V$_5$Mo$_2$Ir in No. 139 | DFT (r2SCAN) | imaginary part of the dielectric constant due to interband transitions at 3 eV: 29 | imaginary part of the dielectric constant due to interband transitions at 5 eV: 10
NdPtSn in No. 62 | DFT (r2SCAN) | imaginary part of the dielectric constant due to interband transitions at 3 eV: 10 | imaginary part of the dielectric constant due to interband transitions at 5 eV: 9.4
TiPt$_3$Cu$_2$ in No. 65 | DFT (r2SCAN) | imaginary part of the dielectric constant due to interband transitions at 3 eV: 22 | imaginary part of the dielectric constant due to interband transitions at 5 eV: 7.0
Mg$_{13}$Al$_{14}$ in No. 229 | DFT (r2SCAN) | imaginary part of the dielectric constant due to interband transitions at 3 eV: 4.7 | imaginary part of the dielectric constant due to interband transitions at 5 eV: 1.0
Y$_8$SiSe$_4$S$_3$ in No. 166 | DFT (r2SCAN) | imaginary part of the dielectric constant due to interband transitions at 0.5 eV: 43 | imaginary part of the dielectric constant due to interband transitions at 0.75 eV: 12 | imaginary part of the dielectric constant due to interband transitions at 1 eV: 17 | imaginary part of the dielectric constant due to interband transitions at 1.25 eV: 11 | imaginary part of the dielectric constant due to interband transitions at 1.5 eV: 6.4 | imaginary part of the dielectric constant due to interband transitions at 2 eV: 3.5
V$_4$Mn$_3$Ni in No. 47 | DFT (r2SCAN) | imaginary part of the dielectric constant due to interband transitions at 3 eV: 21 | imaginary part of the dielectric constant due to interband transitions at 5 eV: 10
Ce$_2$NiO$_2$Se$_2$ in No. 115 | DFT (r2SCAN) | imaginary part of the dielectric constant due to interband transitions at 0.5 eV: 29 | imaginary part of the dielectric constant due to interband transitions at 0.75 eV: 12 | imaginary part of the dielectric constant due to interband transitions at 1 eV: 9.9 | imaginary part of the dielectric constant due to interband transitions at 1.25 eV: 9.3 | imaginary part of the dielectric constant due to interband transitions at 1.5 eV: 10 | imaginary part of the dielectric constant due to interband transitions at 2 eV: 5.5
Li23Sr6 in Fm-3m | DFT (r2SCAN) | imaginary part of the dielectric constant due to interband transitions at 0.5 eV: 46 | imaginary part of the dielectric constant due to interband transitions at 0.75 eV: 15 | imaginary part of the dielectric constant due to interband transitions at 1 eV: 6.3 | imaginary part of the dielectric constant due to interband transitions at 1.25 eV: 3.4 | imaginary part of the dielectric constant due to interband transitions at 1.5 eV: 2.5 | imaginary part of the dielectric constant due to interband transitions at 2 eV: 1.5
ScZrP in P-62m | DFT (r2SCAN) | imaginary part of the dielectric constant due to interband transitions at 3 eV: 10 | imaginary part of the dielectric constant due to interband transitions at 5 eV: 10
Hf4RhZn3 in P4/mmm | DFT (r2SCAN) | imaginary part of the dielectric constant due to interband transitions at 0.5 eV: 44 | imaginary part of the dielectric constant due to interband transitions at 0.75 eV: 32 | imaginary part of the dielectric constant due to interband transitions at 1 eV: 30 | imaginary part of the dielectric constant due to interband transitions at 1.25 eV: 31 | imaginary part of the dielectric constant due to interband transitions at 1.5 eV: 30 | imaginary part of the dielectric constant due to interband transitions at 2 eV: 24
Y$_4$BiTe$_3$ in No. 65 | r2SCAN+rVV10 | imaginary part of the dielectric constant due to interband transitions at 0.5 eV: 11 | imaginary part of the dielectric constant due to interband transitions at 0.75 eV: 3.1 | imaginary part of the dielectric constant due to interband transitions at 1 eV: 2.0 | imaginary part of the dielectric constant due to interband transitions at 1.25 eV: 1.7 | imaginary part of the dielectric constant due to interband transitions at 1.5 eV: 1.9 | imaginary part of the dielectric constant due to interband transitions at 2 eV: 3.5
LaCu$_2$GeP in No. 129 | DFT (r2SCAN) | imaginary part of the dielectric constant due to interband transitions at 0.5 eV: 27 | imaginary part of the dielectric constant due to interband transitions at 0.75 eV: 20 | imaginary part of the dielectric constant due to interband transitions at 1 eV: 21 | imaginary part of the dielectric constant due to interband transitions at 1.25 eV: 18 | imaginary part of the dielectric constant due to interband transitions at 1.5 eV: 18 | imaginary part of the dielectric constant due to interband transitions at 2 eV: 17
Ca3RhC4 in C2/m | DFT (r2SCAN) | imaginary part of the dielectric constant due to interband transitions at 0.5 eV: 6.5 | imaginary part of the dielectric constant due to interband transitions at 0.75 eV: 3.9 | imaginary part of the dielectric constant due to interband transitions at 1 eV: 4.0 | imaginary part of the dielectric constant due to interband transitions at 1.25 eV: 4.4 | imaginary part of the dielectric constant due to interband transitions at 1.5 eV: 6.0 | imaginary part of the dielectric constant due to interband transitions at 2 eV: 6.6
V$_4$W$_3$Ru$_2$ in No. 164 | DFT (r2SCAN) | imaginary part of the dielectric constant due to interband transitions at 3 eV: 27 | imaginary part of the dielectric constant due to interband transitions at 5 eV: 16
Nb$_3$As$_2$ in No. 83 | DFT (r2SCAN) | imaginary part of the dielectric constant due to interband transitions at 3 eV: 14 | imaginary part of the dielectric constant due to interband transitions at 5 eV: 13
Zr4CuZn in P4/mcc | DFT (r2SCAN) | imaginary part of the dielectric constant due to interband transitions at 0.5 eV: 100 | imaginary part of the dielectric constant due to interband transitions at 0.75 eV: 62 | imaginary part of the dielectric constant due to interband transitions at 1 eV: 49 | imaginary part of the dielectric constant due to interband transitions at 1.25 eV: 44 | imaginary part of the dielectric constant due to interband transitions at 1.5 eV: 33 | imaginary part of the dielectric constant due to interband transitions at 2 eV: 18
Y$_4$ZnAl$_{12}$ in No. 229 | DFT (r2SCAN) | imaginary part of the dielectric constant due to interband transitions at 0.5 eV: 102 | imaginary part of the dielectric constant due to interband transitions at 0.75 eV: 43 | imaginary part of the dielectric constant due to interband transitions at 1 eV: 46 | imaginary part of the dielectric constant due to interband transitions at 1.25 eV: 35 | imaginary part of the dielectric constant due to interband transitions at 1.5 eV: 35 | imaginary part of the dielectric constant due to interband transitions at 2 eV: 36
Ta$_4$Nb$_3$Au in No. 47 | DFT (r2SCAN) | imaginary part of the dielectric constant due to interband transitions at 0.5 eV: 117 | imaginary part of the dielectric constant due to interband transitions at 0.75 eV: 86 | imaginary part of the dielectric constant due to interband transitions at 1 eV: 54 | imaginary part of the dielectric constant due to interband transitions at 1.25 eV: 38 | imaginary part of the dielectric constant due to interband transitions at 1.5 eV: 30 | imaginary part of the dielectric constant due to interband transitions at 2 eV: 20
Y$_2$Si$_3$ in No. 44 | DFT (r2SCAN) | imaginary part of the dielectric constant due to interband transitions at 0.5 eV: 30 | imaginary part of the dielectric constant due to interband transitions at 0.75 eV: 36 | imaginary part of the dielectric constant due to interband transitions at 1 eV: 28 | imaginary part of the dielectric constant due to interband transitions at 1.25 eV: 22 | imaginary part of the dielectric constant due to interband transitions at 1.5 eV: 19 | imaginary part of the dielectric constant due to interband transitions at 2 eV: 19
SmCoSi in No. 129 | DFT (r2SCAN) | imaginary part of the dielectric constant due to interband transitions at 3 eV: 11 | imaginary part of the dielectric constant due to interband transitions at 5 eV: 9.3
WMo2 in P-3m1 | DFT (r2SCAN) | imaginary part of the dielectric constant due to interband transitions at 3 eV: 24 | imaginary part of the dielectric constant due to interband transitions at 5 eV: 29
YScTa$_2$Ge$_2$ in No. 99 | DFT (r2SCAN) | imaginary part of the dielectric constant due to interband transitions at 0.5 eV: 26 | imaginary part of the dielectric constant due to interband transitions at 0.75 eV: 22 | imaginary part of the dielectric constant due to interband transitions at 1 eV: 17 | imaginary part of the dielectric constant due to interband transitions at 1.25 eV: 18 | imaginary part of the dielectric constant due to interband transitions at 1.5 eV: 19 | imaginary part of the dielectric constant due to interband transitions at 2 eV: 19
Ca2Cu2Ag in C2/c | DFT (r2SCAN) | imaginary part of the dielectric constant due to interband transitions at 0.5 eV: 109 | imaginary part of the dielectric constant due to interband transitions at 0.75 eV: 54 | imaginary part of the dielectric constant due to interband transitions at 1 eV: 32 | imaginary part of the dielectric constant due to interband transitions at 1.25 eV: 19 | imaginary part of the dielectric constant due to interband transitions at 1.5 eV: 12 | imaginary part of the dielectric constant due to interband transitions at 2 eV: 8.8
Co$_3$Ni in No. 187 | DFT (r2SCAN) | imaginary part of the dielectric constant due to interband transitions at 3 eV: 14 | imaginary part of the dielectric constant due to interband transitions at 5 eV: 4.3